First-principles data

(101)-oriented α-cristobalite SiO2 with 4.9 single surface silanol groups per square nanometer, etch step (*O)2HfF2 + HF(g) + H2O(g) → (*O)HfF3 + *OH + H2O(g) (HF breaking the Hf-O back bond, with H2O as the proton's relay; once the site has reacted with 1 HF; Hf in place of the reacting Si atom; the site also has a dative bond to *OH), simulation cell of 1.63 nm² | HSE06-D3(BJ)//r²SCAN+rVV10 (remark: the path runs on past a lower adduct) | calculated gap between the highest occupied and lowest unoccupied levels of the thin slab, surface states included, after the step and loss of any gaseous product: 7.55 eV | vacuum-aligned highest occupied level of the product slab, free of gaseous products: -9.19 eV | vacuum-referenced energy of the slab's lowest unoccupied state after reaction and desorption of any volatile product: -1.64 eV